Simulation summary

Interstitial As in HfZrO4 in P21 (an ordered alloy) was studied in HSE06 (remark: the guest may have taken a host atom's site), where its d_NN(As–Zr) at q = -3 equals 2.47 Å.